{"compound": "MoSe2 (molybdenum diselenide)", "space_group": "C2/m, no. 12", "system": "+0.75% biaxial strain parallel to (100)", "experimental value": "unstrained MoSe2 (2H, P63/mmc): density = 6.9 g/cm³", "method": "r²SCAN+rVV10", "a [Å]": 13.81, "cell parameter along the b axis [Å]": 3.320, "unit-cell edge length c [Å]": 5.977, "density ρ [g/cm^3]": 6.636, "mean nearest-neighbour (NN) spacing [Å]": 2.539, "minimum first-shell coordination distance d_min of Mo [Å]": 2.504}
{"compound": "SrMnBi2", "space_group": "I-4m2, no. 119", "system": "at a pressure of 1.5 GPa", "method": "PBEsol", "a [Å]": 4.471, "unit-cell edge length c [Å]": 21.86, "density ρ [g/cm^3]": 8.523, "mean nearest-neighbour (NN) spacing [Å]": 3.019, "minimum first-shell coordination distance d_min of Mn [Å]": 2.763, "maximum distance from Mn to its first-shell neighbors [Å]": 2.763}